Calculated properties

r2SCAN run on Al3Sc (#221), L12, (001)[100] shear, remaining stress components relaxed to zero (remark: this method missed its lab check; in r2SCAN an instability sets in before the peak) finished: ratio of ideal shear strength to shear modulus = 0.132